Calculated properties

a bilayer with MgBr2 on top of PtO2 was studied in r2SCAN+rVV10 with HSE06 band edges, where its electron barrier from the lower sheet into the upper equals 2.66 eV.

Within r2SCAN+rVV10 with HSE06 band edges, a bilayer with WTeSe on top of SnSe is found to have an electron barrier from the lower sheet into the upper of -0.687 eV.

Within r2SCAN+rVV10 with HSE06 band edges, LaOBr on BiBrTe is found to have an electron barrier from the lower sheet into the upper of 2.11 eV.

Within r2SCAN+rVV10 with HSE06 band edges, a bilayer with ZrSSe on top of PdSe2 is found to have an electron barrier from the lower sheet into the upper of -1.14 eV.